monoclinic BaCa$_2$La$_3$Ge$_3$Sn$_3$ (space group C2); HSE03 (remark: doubtful: it includes the strain energy of another functional's geometry); formation energy referenced to the Amm2 phases of CaLaGeSn and BaLaGeSn: 13.93 meV per atom